Computed values

r2SCAN predicts that Al in an interstitial position in Si (lowest-energy structure taken separately for each charge) has an elastic dipole P at charge +2, Fermi level at the valence band maximum, with Pij = P δij (positive for expansion of the host) of 7.3 eV.